First-principles data

RuO$_{2}$ (P4$_{2}$/mnm), rutile-type structure, shear on (010) along [001], other stresses relaxed
functional: DFT-r2SCAN
remark: run without spin, though a magnetic state lies lower at the highest stress
length of the most stretched Ru–O bond at 17.5% shear strain: 2.040 Å
length of the most stretched Ru–O bond at 21% shear strain: 2.055 Å
length of the most stretched Ru–O bond at 24.5% shear strain: 2.073 Å